1. rhombohedral Cu₃Se₂ (space group R32): hybrid DFT (HSE06) computed band gap 0.00 eV
2. rhombohedral Mg₂PbHg₄Se₇ (space group R3m), under 2 GPa: hybrid DFT (HSE06) computed band gap 0.76 eV
3. monoclinic Nb₈Co₄SnSb₃ (space group Cm), (100) biaxial strain, ε = -1.2%: hybrid DFT (HSE06) computed band gap 0.00 eV
4. Ti2Cu3 (space group I4/mmm), -0.5% biaxial strain in the (001) plane: hybrid DFT (HSE06) computed band gap 0.00 eV
5. trigonal ordered Cd₀.₇₅Zn₀.₂₅S₀.₇₅Te₀.₂₅ (space group P3m1), uniaxial strain ∥ [11-20]: +1%: CAM-B3LYP computed band gap 3.12 eV
6. LuMn2Sn2 (space group I4/mmm): rev-vdW-DF2 (remark: not the ground state) computed band gap 0.00 eV
7. tetragonal Zr₈Cr (space group I4/mmm): hybrid DFT (HSE06) computed band gap 0.00 eV
8. Sr2TiNbO6 (space group C2/m): DFT-PBEsol computed band gap 0.00 eV
9. cubic AuSnSb (space group P2₁3), (001) biaxial strain, ε = +1%: MS1 computed band gap 0.00 eV
10. Ga5Al3Te3Se5 (space group P3m1), at 1 GPa: GW (G0W0@r2SCAN) computed band gap 1.35 eV
11. rhombohedral MgBe₂Zn₂S₅ (space group R3m), (10-10) biaxial strain, ε = -2%: DFT (r2SCAN) computed band gap 3.19 eV
12. monoclinic ScMnTiSi₂ (space group C2/m): DFT-PBEsol computed band gap 0.00 eV